DFT results

[r²SCAN+rVV10] free-standing monolayer h-BN with a four-atom hole (one N and its three neighbours) whose 6 rim atoms each carry one H, plus one adsorbed Na atom, at the transition state for crossing the sheet: shortest Na-B distance = 2.91 Å, deformation energy of the sheet = 0.80 eV